First-principles data

r2SCAN+rVV10 run on Ti₃Te₃Se in C2/m, statistically disordered mixed crystal finished: volume = 23.5 Å³ per atom
r2SCAN run on Y0.75Sr0.25B6 in Pm-3m, random alloy finished: volume = 9.9 Å³ per atom